compound & symmetry & system & functional & remark & result \\
\hline
Ga3P3Te4Se2 & P-1 & - & PET-OMAD-S (machine-learned potential) & without LO-TO splitting & highest phonon wavenumber at q = 0 (without LO–TO splitting) 234 1/cm \\
ordered Ta0.5Nb0.5Bi & Pmm2 & biaxially strained by +2% in the (010) plane & N12 & - & average volume per atom 22.5 Å^3/atom \\
K3Mg2BiO6 & C2/m & - & HSE06 & - & calculated band gap 3.71 eV \\
Ba2Au3Ga & Pmm2 & - & r²SCAN & - & electronic density of states near the Fermi level (within about 0.2 eV) 0.534 states/eV per atom; shear modulus (VRH average) 17.36 GPa; Hill Young's modulus EH 46.53 GPa; νH 0.341; longitudinal wave speed cL in a polycrystal 2.797 km s⁻¹; transverse elastic wave velocity in the polycrystal 1.375 km s⁻¹ \\
Ag6CuNiIn4 & Cm & - & PBEsol & - & average volume per atom 17.2 Å^3/atom \\
TiNbO4 & I-4m2 & - & PBEsol & doubtful: it relaxed to a cell whose proportions differ from the given one's by over 8% & electronic density of states near the Fermi level (within about 0.4 eV) 0.645 states/eV per atom; spin polarisation of the electronic states near the Fermi level 32.07 %; maximum local spin moment 0.325 Bohr magnetons \\
Ba2ZnAgN & P4/mmm & - & WC & - & enthalpy of formation -0.35 eV atom⁻¹ \\
Ba6GeO8 & Fm-3m & - & PET-OMat-S+D3(BJ) (machine-learned potential) & - & min. optical phonon freq. at Γ (imag. as negative) 18.80 1/cm \\
Mg2SO & Cmmm & under +3.6% shear between [010] and [100] & r²SCAN+D3(BJ)-ATM & - & min. optical phonon freq. at Γ (imag. as negative) 60.40 1/cm; mean clamped-ion dielectric constant 3.428; long-wavelength refractive index n∞ averaged over polarisation directions 1.851 \\
Na3MnH6 & R-3 & biaxially strained by -2.4% in the (11-20) plane & PBEsol & without LO-TO splitting & highest phonon wavenumber at q = 0 (without LO–TO splitting) 1831 1/cm \\
RuW3O8 & Immm & - & LDA & - & average volume per atom 10.7 Å^3/atom \\
IrCoCuAl & F-43m & - & PBEsol & - & net spin moment 0.25 μB/atom \\